First-principles data

Cd₄SnSiO₈ (space group F4̄3m, no. 216) / SevenNet-0 (machine-learned potential) / G_H 34.30 GPa / Young's modulus (Voigt–Reuss–Hill average) 94.28 GPa / stiffness matrix element C11 168.2 GPa / stiffness matrix element C12 103.3 GPa / stiffness matrix element C44 35.60 GPa / highest zone-center phonon frequency of the computed cell 725.6 1/cm